First-principles data

gaseous CoO(OH), name: hydroxooxocobalt by ωB97X-D3(BJ) → E_ZPE 0.387 eV
bare TiN(100), reaction Mo(MeCp)(CO)2(NO) → O* + C8H7MoNO2* (Mo(MeCp)(CO)2(NO) = dicarbonyl(methylcyclopentadienyl)(nitrosyl)molybdenum), 1.16 nm² cell, gas at 10 Pa by transition-state theory on optB88-vdW//r2SCAN+rVV10 (remark: r2SCAN+rVV10 missed its lab check on sticking probabilities) → Arrhenius parameter Ea for the rate constant from the adsorbed state at 250 °C 0.44 eV, log10 of the rate constant from the adsorbed state in s⁻¹ at 250 °C 8.9, base-10 logarithm of the reverse rate coefficient in s⁻¹ at 250 °C -5.0, log10 of the probability of reaction per gas-surface collision at 250 °C 0.0
gas-phase dissociation Ta(O)Me3 → TaMe3 + O by r2SCAN-D4//ωB97X-D3(BJ) (remark: not checked against measurements; a ground state's spin is unsure) → bond dissociation energy at 0 K 8.75 eV
indium gallium zinc oxide [P2/m], H interstitial defect, Ga and Zn ordered in rows, charge +1, atom: Ga with 4 O at 1.85 to 1.88 Å, 3.6 Å from the defect by r2SCAN ΔSCF (remark: such values missed their lab check, which had only other elements) → Ga 2p core-electron binding energy shift (ΔCEBE) relative to the pristine lattice 0.60 eV, initial-state component of the gallium 2p XPS chemical shift, referenced to the defect-free host 0.61 eV, final-state contribution to the Ga 2p core-level shift relative to the perfect crystal -0.01 eV
LuGe₂ (lutetium germanide) [Cmcm], DFT-r2SCAN optimised structure, c0 < a0 < b0 by LAK + Boltzmann transport with a constant relaxation time (remark: the same calculation in r2SCAN missed its lab check on Hall coefficients for a constant mean free path; so anisotropic that a polycrystal's value can lie far from the mean) → ordinary low-field Hall coefficient RH for B ∥ a at 295 K (negative for electrons) 1.16 ×10⁻¹⁰ m³/C, low-field ordinary Hall constant at 295 K for a field applied along the b direction (positive if hole-like) 0.059 ×10⁻¹⁰ m³/C, low-field ordinary RH (295 K, H ∥ c) 2.91 ×10⁻¹⁰ m³/C, ordinary RH at 295 K (low-field limit, directional average, negative if electron-like) 1.37 ×10⁻¹⁰ m³/C
dissociative ionization of gaseous CHClI into CClI + H⁺ + 2 e⁻ by electron impact by CCSD(T)//ωB97X-D3(BJ) (remark: not checked against measurements) → thermochemical onset at 0 K 17.31 eV
Si–Cs pair (neutral atoms, isolated), lowest state found, E(AB) − E(A) − E(B) by scalar-relativistic MP2 (remark: not checked against measurements) → pair potential V(r) at r = 1.3 Å 54.03 eV, pair potential V(r) at r = 1.4 Å 37.67 eV, pair potential V(r) at r = 1.5 Å 26.06 eV, pair potential V(r) at r = 1.6 Å 17.94 eV, pair potential V(r) at r = 1.8 Å 8.423 eV, pair potential V(r) at r = 2 Å 3.869 eV
gas-phase dissociative ionization e⁻ + Ru(allyl)I(CO)3 → Ru(allyl)I(CO)2⁺ + CO + 2 e⁻ by ωB97M-V//ωB97X-D3(BJ) (remark: not checked against measurements) → thermochemical onset at 0 K 9.20 eV
bare C54-phase TiSi₂(001), reaction [C4H7O]* + Hf(NMe2)4 → NMe2* + [C4H7O]Hf(NMe2)3* (Hf(NMe2)4 = tetrakis(dimethylamido)hafnium) at a full inhibitor layer of butanal (bound by butanal → C4H7O* + H*; 3.8 per nm²), less one molecule per cell,, A = 1.57 nm² per cell by r2SCAN+rVV10 (remark: an unconfirmed saddle; the slab has a lower form) → reacting Hf-O distance at the transition state 2.33 angstrom, reacting Hf-N distance at the transition state 2.25 angstrom, reacting N-Si distance at the transition state 2.71 angstrom
Sc₃RuC₄ (scandium ruthenium carbide) [Immm], r2SCAN-relaxed structure, a < b < c by PBEsol + Boltzmann transport with a constant mean free path (remark: not checked against measurements; the lattice has imaginary phonons at 295 K in one or more functionals) → three-axis-averaged transverse orbital Δρ/ρ(0) at Bℓ = 100 T nm (ℓ the mean free path) 2.1 %, three-axis-averaged transverse orbital Δρ/ρ(0) at Bℓ = 1000 T nm (ℓ the mean free path) 50 %, longitudinal Lorentz-force magnetoresistance Δρ/ρ0 (three-axis mean, B × mean free path = 100 T nm) 0.88 %, longitudinal Lorentz-force magnetoresistance Δρ/ρ0 (three-axis mean, B × mean free path = 1000 T nm) 12 %
gallium monophosphide [F-43m], interstitial helium at an intrinsic stacking fault on the (111) plane, q = 0, with respect to the lowest-energy site in the bulk by r2SCAN (VASP) (remark: not checked against measurements) → site energy at 1.7 Å from the fault center toward the anion face, next to 3 Ga and 3 P -0.225 eV, site energy at 4.4 Å from the fault center toward the cation face, next to 4 Ga 0.006 eV, site energy at 10.7 Å from the fault center toward the cation face, next to 4 Ga 0.000 eV, relative defect energy ΔE at a site neighbouring 4 P, 10.7 Å from the fault mid-plane on the anion-face side 0.193 eV
Ge(100)-(2×1), with one H on each dimer atom, etch step (*Ge)2(*GeH)GeH + H2(g) → (*Ge)(*GeH)GeH2 + *GeH (H2 breaking the Ge-Ge back bond), 1.28 nm² cell by rev-vdW-DF2//r2SCAN+rVV10 (remark: not checked against measurements) → energy of adsorption before reaction (negative = favourable) -0.06 eV, energy of the product state with respect to the non-interacting reactants 0.82 eV
AlClF₂* → AlClF* + F* on Al/Ni-terminated NiAl(110) by harmonic transition-state theory on RPBE//rev-vdW-DF2 → log10 of the forward rate constant in s⁻¹ at 200 °C 5.6, log10 of the forward rate constant in s⁻¹ at 300 °C 6.9, log10 of the forward rate constant in s⁻¹ at 400 °C 7.9, log10(k_rev/s⁻¹) at 300 °C, per site at unit coverages 11.1, common logarithm of the reaction probability per molecule striking the surface from the gas at 300 °C -0.8
free-standing WSi₂N₄ monolayer with Nb at the W site by r2SCAN+rVV10 (remark: a carrier spreads over the cell; not checked against measurements) → neutral-defect formation energy versus bcc Nb and bcc W -0.37 eV
elementary step Al(CH₃)₂ClF* → Al(CH₃)ClF* + CH₃* on RhAl(110) with mixed Al/Rh termination by optB88-vdW//rev-vdW-DF2 (remark: the same calculation in rev-vdW-DF2 missed its lab check; an earlier saddle may be higher) → forward barrier Ea,fwd, referenced to the adsorbed reactant 0.32 eV
reaction Mo((CH3)3CN)2(N(CH3)2)2* → Mo((CH3)3CN)(N(CH3)2)2* + (CH3)3CN* on Si-terminated tetragonal MoSi2(112) precovered with 15.7 Si per nm², in-plane cell area 1.65 nm² by rev-vdW-DF2 (remark: this method missed its lab check on clean surfaces' barriers; the surface itself rearranges; the layer rearranges into a lower form than its reference; the search may have missed a lower arrangement of the layer; the layer is metastable; only an estimate, as no saddle converged) → forward barrier Ea,fwd, referenced to the adsorbed reactant 1.28 eV, ETS relative to the gas-phase reactant -1.50 eV
β-Si3N4(0001) with 6.0 NH2 and 6.0 NH per nm², etch step (*N)2(*NH)SiF + HCl(g) + NH3(g) → (*N)2SiClF···*NH2 + NH3(g) (HCl adding across the Si-N back bond (to *NH), with NH3 as the proton's relay), 1.50 nm² cell by HSE06-D3(BJ)//r2SCAN+rVV10 with a ωB97M-V cluster correction (remark: r2SCAN+rVV10 missed its lab check on barriers; a higher saddle may lie on the way; the saddle covers only a later part of the step) → forward barrier from the starting geometry of the path 2.57 eV, TS energy relative to isolated reactants 1.38 eV
Mo(110), with half a layer of O in threefold hollows (2×1), C atom (in C3H3N2; bonded to H, C and N; one of 2 alike) of reacted imidazole (split into C3H3N2 (on Mo) and H (on Mo)), coverage 0.89 per nm² by r2SCAN on r2SCAN+rVV10 geometries (remark: other products may be lower) → C Bader charge (ground state) 0.45 e, Bader charge of C with the core hole (hole charge included) -0.82 e, increase in the adsorbate's Bader electron population with the core hole (an overestimate of the charge transfer) 0.59, initial-state ΔBE(C 1s) range across like atoms (max − min) 0.35 eV
elementary step *CoO → *Co + *O on Co(0001) by rev-vdW-DF2 (remark: this method missed its lab check; the saddle has no imaginary mode on a rigid slab) → forward barrier Ea,fwd, referenced to the adsorbed reactant 0.05 eV
hydrogenated amorphous SiCN with 39 atomic percent hydrogen (simulated as Si₃₆N₂₂C₂₈H₅₄), one HCl molecule, lowest-energy solute site in one amorphous cell, centred 2.79 Å from the nearest atom of the solute-free host, minimum solute–host separation r(H–H) = 1.54 Å by r2SCAN on r2SCAN+rVV10 geometries (remark: not checked against measurements; the glass is a bond-switching model; for the intact gas, which may also react with the glass) → solution energy E_sol (gas-phase reference, negative = bound) -0.25 eV
4H-SiC [P63mc], Ga on Si's site, 4H polytype, charge -1, on the Si site with 4 C at 1.89 to 1.90 Å by r²SCAN (remark: such values missed their lab check; the frozen core may make Si's shifts 10 to 20% too large) → mean initial-state Si 2p binding energy shift of 11 atoms at 3.1 Å from the defect centre, relative to the pristine crystal -0.50 eV
gas-phase ion-pair formation e⁻ + Mg(OEt)2 → Mg(OEt)⁻ + OEt⁺ (rearranged) + e⁻ by r2SCAN-D4//ωB97X-D3(BJ) (remark: not checked against measurements) → thermochemical onset at 0 K 9.06 eV
amorphous In-Ga-Zn oxide (In:Ga:Zn = 4:1:1), O atom (bonded to 3 In and 1 Zn; 3.74 Å from the defect) at interstitial H (charge -1; as a hydroxyl; nearest metals In at 2.4 Å, Zn at 2.6 Å, In at 2.8 Å, In at 2.8 Å and In at 3.1 Å) by HSE06 on r2SCAN geometries (remark: such values missed their lab check; a learned potential made the glass; metals trap two of the electrons, and in HSE06 such forms are almost never as stable as charge +1; includes a lasting rearrangement of the glass) → ¹⁷O quadrupole coupling C_Q (eQV_zz/h) 2.36 MHz
gaseous AsClBr⁻, singlet, anion of: bromochloroarsenic by ωB97X-D3(BJ) (remark: a ground state's spin is unsure) → harmonic frequency ω_1 (of 3 modes, lowest first) 115 cm^-1, harmonic frequency ω_2 (of 3 modes, lowest first) 257 cm^-1, harmonic frequency ω_3 (of 3 modes, lowest first) 346 cm^-1